Calculated properties

Au_{Si} in 4H-SiC (P6₃mc) (4H polytype, hexagonal (h) Si site, charge -1, 2 unpaired electrons, no free-carrier scattering, 1e20 defects/cm³) was studied in PBEsol (partly with r2SCAN force constants) + T-matrix and Boltzmann transport (remark: the same calculation in r2SCAN missed its lab check on dopants that give free carriers; the defect's scattering is probably a little low; leaves out scattering by the defect's spin or reorientation; from a small supercell, whose images affect the defect strongly; rough, as its distortion may be an artifact of one k-point; the force constants are rough; sensitive to a small gap between the defect's levels), where its mean phonon-defect scattering rate τ⁻¹ at a frequency of 2 THz equals 53 ns⁻¹, its mean phonon-defect scattering rate τ⁻¹ at a frequency of 3 THz equals 430 ns⁻¹, its mean phonon-defect scattering rate τ⁻¹ at a frequency of 4 THz equals 74 ns⁻¹, its mean phonon-defect scattering rate τ⁻¹ at a frequency of 6 THz equals 130 ns⁻¹, its mean phonon-defect scattering rate τ⁻¹ at a frequency of 8 THz equals 150 ns⁻¹ and its mean phonon-defect scattering rate τ⁻¹ at a frequency of 12 THz equals 120 ns⁻¹.
Mo(CO)6 adsorbed on a full inhibitor layer of 1,3-dimethylimidazol-2-ylidene (bound by IMe → C5H7N2* + ½ H2; 3.4 per nm²) on bare W(110) slab (1.48 nm² cell) was studied in r2SCAN+rVV10, where its closest approach of the molecule's O to any inhibitor H atom equals 2.38 angstrom, its z-position of the precursor Mo relative to the top heavy atom of the undisturbed layer equals 2.3 angstrom and its net Bader charge of the adsorbed molecule equals -0.29 e.
The reaction MoCl5 → MoCl4* + Cl* at a full inhibitor layer of (dimethylamino)trimethylsilane (bound by SiMe3(NMe2) → SiC3H9* + C2H6N*; 0.7 per nm²) on dried amorphous SiO2, with strained, exposed Si and 1.4 free OH per nm² (1.45 nm² cell, gas at 10 Pa) was studied in transition-state theory on HSE06-D3(BJ)//r2SCAN+rVV10 (remark: not checked against measurements; one patch of a glass that a learned potential made; the slab has a lower form; with estimated vibrations), where its Arrhenius activation energy of the reaction from the adsorbed state at 400 °C equals 1.04 eV, its log10 of the forward rate constant from the adsorbed state (s⁻¹) at 400 °C equals 3.9, its log10 kr (reverse reaction, kr in s⁻¹) at 400 °C equals 0.5 and its log10 of the site-normalised forward rate (s⁻¹) at 400 °C, reverse step neglected equals -2.2.
Within transition-state theory on rev-vdW-DF2//r2SCAN+rVV10, the reaction Ru(tmm)(CO)3 → Ru(tmm)(CO)2* + CO* (and then CO leaves to the gas; Ru(tmm)(CO)3 = tricarbonyl(trimethylenemethane)ruthenium) on native-oxide model for ruthenium consisting of a disordered RuO₂ layer on Ru(0001) with 3.8 OH per square nanometre (1.57 nm² cell, gas at 10 Pa) (remark: this method missed its lab check on sticking probabilities; an upper limit; includes a change of the surface's moments; its electronic state is in doubt; one patch of a glass that a learned potential made; the adsorbed molecule has a nearly broken bond) is found to have a log10 of the net rate per site in s⁻¹ at 150 °C, ignoring competing reactions of -8.7, a log10 of the net rate per site in s⁻¹ at 250 °C, ignoring competing reactions of -7.2, a log10 of the net rate per site in s⁻¹ at 350 °C, ignoring competing reactions of -6.2 and a log10 of the net rate per site in s⁻¹ at 450 °C, ignoring competing reactions of -5.5.
the gas-phase dissociative ionization e⁻ + IrCl → Ir + Cl⁺ + 2 e⁻ was studied in r2SCAN-D4//ωB97X-D3(BJ) (remark: not checked against measurements), where its thermochemical onset at 0 K equals 16.74 eV.
Within transition-state theory on r2SCAN+rVV10, the reaction Si-H* + MoCl5 → Si-MoCl4* + HCl (ligand exchange on a hydrogen-ended surface) on Si(100)-(2×1):H, one H per surface dimer atom (1.18 nm² cell) (remark: not checked against measurements) is found to have a log₁₀ of the rate of crossing the barrier from the gas, per free site, in s⁻¹, at p = 1 Torr and T = 100 °C of -0.2, a log₁₀ of the rate of crossing the barrier from the gas, per free site, in s⁻¹, at p = 1 Torr and T = 200 °C of -0.1, a log₁₀ of the rate of crossing the barrier from the gas, per free site, in s⁻¹, at p = 1 Torr and T = 300 °C of -0.1, a log₁₀ of the rate of crossing the barrier from the gas, per free site, in s⁻¹, at p = 1 Torr and T = 400 °C of 0.0, a log10 of the rate constant in s⁻¹ from the adsorbed state at 100 °C of 3.4 and a log10 of the rate constant in s⁻¹ from the adsorbed state at 200 °C of 5.4.
An O atom (bonded to 2 In and 1 Zn; 3.19 Å from the defect) at interstitial H (charge +1; as a hydroxyl; nearest metals Zn at 2.5 Å, Zn at 2.6 Å, In at 2.8 Å, Zn at 2.9 Å and Zn at 3.0 Å) in non-crystalline In–Ga–Zn oxide with [In]:[Ga]:[Zn] = 2:1:2 was studied in r²SCAN (remark: not checked against measurements; a learned potential made the glass; without the cell's charged background, about 0.2 eV higher per unit of positive charge; with the core hole its sign may differ), where its initial-state O 1s core-level shift (CLS) from the mean O binding energy in the defect-free film equals -0.09 eV and its O 1s BE shift (initial state only, same atom, defective minus pristine) equals 0.08 eV.
Fe_{Al} in AlN (charge -1, 4 unpaired electrons, no free-carrier scattering, 1e20 defects/cm³) was studied in r2SCAN + T-matrix and Boltzmann transport (remark: this method missed its lab check on dopants that give free carriers; leaves out scattering by the defect's spin or reorientation), where its average phonon-defect relaxation rate 1/τ at 2 THz, mass mismatch only equals 0.14 ns⁻¹, its average phonon-defect relaxation rate 1/τ at 3 THz, mass mismatch only equals 0.87 ns⁻¹, its average phonon-defect relaxation rate 1/τ at 4 THz, mass mismatch only equals 3.7 ns⁻¹, its average phonon-defect relaxation rate 1/τ at 6 THz, mass mismatch only equals 53 ns⁻¹, its average phonon-defect relaxation rate 1/τ at 8 THz, mass mismatch only equals 53 ns⁻¹ and its average phonon-defect relaxation rate 1/τ at 12 THz, mass mismatch only equals 41 ns⁻¹.
Within DLPNO-CCSD(T)/CBS//B3LYP-D4 plus ωB97M-V/SMD solvation with no outer waters and a literature proton hydration energy, the aqueous-phase deprotonation step [TaCl₂(OH)₃(H₂O)] → [TaCl₂(OH)₄]⁻ + H⁺ (remark: the same calculation in ωB97M-V/SMD missed its lab check; the method's mean absolute error on like measurements is 4.4 log units) is found to have a pKa value at 25 °C of 1.3.
a substitutional nitrogen impurity (N_O) in an amorphous oxide of In and Ga in the atomic ratio 1:1 (mean over sites, Fermi level at the conduction band minimum, against ½N2 and ½O2) was studied in HISS (remark: a learned potential made the glass; not checked against measurements, and a related check on crystals missed; a single hole may be bound too weakly), where its defect formation energy E^f[X^q] for q = 0 equals 4.76 eV.
Within scalar-relativistic r2SCAN, the boron–rhenium neutral-atom pair in isolation (lowest electronic state found, relative to the separate atoms) (remark: not checked against measurements) is found to have an interaction energy at a separation of 0.2 Å of 5997.0 eV, an interaction energy at a separation of 0.25 Å of 3650.9 eV, an interaction energy at a separation of 0.3 Å of 2383.5 eV, an interaction energy at a separation of 0.35 Å of 1616.8 eV, an interaction energy at a separation of 0.4 Å of 1123.6 eV and an interaction energy at a separation of 0.45 Å of 799.5 eV.
Within PBE0-D3(BJ), gaseous Nb(OiPr)5 is found to have a shortest Nb–O bond distance between the central atom and a ligand of 1.891 angstrom, a longest Nb-O bond length, centre to ligand of 1.918 angstrom, an IAO charge on the central Nb of 1.79 e and an atoms-in-molecules (AIM) charge of the central Nb atom of 2.86 e.
Within r2SCAN+rVV10, wurtzite-type AlN with calcium substituted on 16.7% and zirconium on 16.7% of the cation sites ((0001) film at -1% biaxial strain, one quasi-random Al32Ca8Zr8N48 cell) is found to have an ECN(N) of 3.5 and a mean bond distance of N to its bonded neighbours of 1.941 angstrom.
Within ωB97M(2)//PBE0-D3(BJ), the gas-phase reaction TiEt4 + H2S → TiEt3(SH) + C2H6 (remark: not checked against measurements) is found to have a ΔH_rxn at 298 K of -148.0 kJ mol⁻¹.
Within HSE06, an N vacancy in a stack of orthorhombic Hf0.5Zr0.5O2 between TiN(111) electrodes with 5.6 more O per nm² (1.1 Å inside the electrode from interface 1, at a site bonded to 6 Ti, 6.3×10¹³ per cm²) (remark: one site in one model; run without spin; not checked against measurements) is found to have a formation energy with EF at the electrode Fermi level, relative to N₂ molecules of 3.33 eV.
the gas-phase dissociative electron attachment e⁻ + SnMe3(OPh) → SnMe3⁻ + OPh was studied in B2GP-PLYP-D3(BJ)//ωB97X-D3(BJ) (remark: not checked against measurements; spin-contaminated), where its thermochemical onset at 0 K equals 1.61 eV.
Within rev-vdW-DF2, the reaction Hdmap* → dmap* + H* on Ni(111) (Hdmap: 1-dimethylamino-2-propanol, dmap: 1-dimethylamino-2-propoxide) is found to have a d(O–H) at the transition state for the bond being cleaved of 1.43 angstrom, a ν‡ (magnitude of the imaginary frequency, fixed slab) of 1039 cm⁻¹, a q_Bader(ads) at the TS of -0.30 e and a zero-point energy contribution to the forward activation barrier of -0.20 eV.
Within r²SCAN, O interstitial defect in a low-density amorphous InGaZnO₄ network (5.53 g cm⁻³) (at a site where it rests at charge 0 as a peroxide ion, with O bonded to Zn at 1.96 Å, In at 2.13 Å, and O bonded to In at 2.18 Å, In at 2.24 Å, In at 2.33 Å) (remark: a learned potential made the glass; not checked against measurements, and a related check on crystals missed; a single hole may be bound too weakly; one site in one model; includes a lasting rearrangement of the glass) is found to have an effective U parameter (correlation energy) of -0.59 eV.
the electron-induced heterolytic cleavage WO₂F → WO₂⁺ + F⁻ in the gas phase was studied in CCSD(T)//ωB97X-D3(BJ) (remark: not checked against measurements; some of this molecule's thresholds have a large triples correction), where its thermochemical onset at 0 K equals 11.49 eV.
Within rev-vdW-DF2, splitting of Ru(PF₃)₅* into Ru(PF₃)₄* and PF₃* on the (0001) face of ruthenium with preadsorbed nitrogen at 3.8 × 10¹⁴ cm⁻² (1.59 nm² cell) (remark: this method puts whole depositions too far uphill; an adsorbed state may be short-lived) is found to have a ΔEr (each adsorbed species calculated separately) of -2.09 eV.
Within HSE06 on r2SCAN geometries, a Zn atom (bonded to 4 O at 1.88 to 2.07 Å) in amorphous In-Ga-Zn oxide (In:Ga:Zn = 1:3:2) (defect-free, quenched sample 5) (remark: such values missed their lab check; a learned potential made the glass; the sign means little, as η is near 1) is found to have a ⁶⁷Zn quadrupolar coupling constant C_Q of -33.3 MHz.
Within GGA-PBEsol, Y₂Ni₂In (Cmmm) (r2SCAN structure, axes c < a < b) is found to have a ρ₀λ product along a (constant mean free path approximation) of 10.3 ×10⁻¹⁶ Ω m², a ρλ along the b axis at constant λ of 30.4 ×10⁻¹⁶ Ω m², a ρ₀λ product along c (constant mean free path approximation) of 12.6 ×10⁻¹⁶ Ω m² and a ρ·λ (constant-MFP model, with ρ taken as 3/Tr σ) of 14.3 ×10⁻¹⁶ Ω m².
Within ωB97M-V/SMD//B3LYP-D4, Al-O bond breaking by H₃PO₄(aq) in Al₂O₃ modeled as an AlF₂(H₂O)-OAl(OH)₂(H₂O) cluster (3 further explicit waters, etchant at 1 mol/L, a path on which the metal first binds the new group) (remark: this method missed its lab check; includes the metal's uptake of water; the metal may hold too few waters; forms with a further bridge, which can be much lower, were left out) is found to have an electronic energy of the entrance-channel complex relative to the separated-reactant asymptote of -93.0 kJ mol⁻¹, an electronic energy of transition state 1 (aluminum–oxygen bond formation) referenced to the infinitely separated reactants of -80.5 kJ mol⁻¹, an electronic energy change from separated reactants to the intermediate in which the metal has gained a ligand other than water and the bond is still intact of -126.9 kJ mol⁻¹, an electronic energy of the second transition state (Al–O bond breaking) with respect to the isolated reactants of -88.5 kJ mol⁻¹ and an electronic energy of the product complex relative to the isolated reactants of -102.9 kJ mol⁻¹.
Within r2SCAN on r2SCAN+rVV10 geometries, an O atom (bonded to H and C, and to Al of the surface) of intact adsorbed HCOOH on bare, unpassivated (110) NiAl (coverage 1.08 per nm²) is found to have a Bader effective charge of oxygen in the ground state of -1.28 e, a final-state partial charge on O from Bader analysis, including the charge of the core hole of -0.84 e and a gain in QTAIM electron population of the adsorbate due to the core hole (exaggerates the charge transfer) of 0.50.